compound	space group	case	theory	density of states within about 0.2 eV of the Fermi level [states/eV per atom]
Y2C (diyttrium carbide)	Fd-3m	(001) face, 10.2 Å film	MS0	0.451